DFT results

Formula  Space group  Case  Functional  Result
Hf2CuIr  Fm-3m  -  HSE  DOS near EF (about ±0.2 eV) 0.392 states/eV per atom
Ta2VNi  P4/mmm  -  MACE-MPA-0 (machine-learned potential)  cell volume per atom 15.1 Å^3/atom
Fr4BiAsSb4  Fmm2  -  GGA-PBEsol  lowest zone-centre optic mode frequency (negative when imaginary) 12.62 cm⁻¹
NbCuZn2  P4/mmm  -  r²SCAN+SOC  cell volume per atom 14.2 Å^3/atom
BeSeO4  I-4  -  r²SCAN  lowest zone-centre optic mode frequency (negative when imaginary) 177.8 cm⁻¹; κl,avg (300 K) 19.08 W m⁻¹ K⁻¹; phonon thermal conductivity κph in the plane normal to c at 300 K 20.38 W m⁻¹ K⁻¹; κph ∥ c at 300 K 16.48 W m⁻¹ K⁻¹; directionally averaged lattice thermal conductivity at 300 K without isotope scattering 19.42 W m⁻¹ K⁻¹
Ca6S5Se  C2/m  -3% uniaxial strain along [100], other dimensions held  GGA-PBEsol  static εr 11.3
MgPb3Se3Te  R3m  -  DFT-LDA  CBM effective mass 0.45 m_e
ScBi3Se4Cl4  Cm  -  r²SCAN+D3(BJ)  cell volume per atom 28.8 Å^3/atom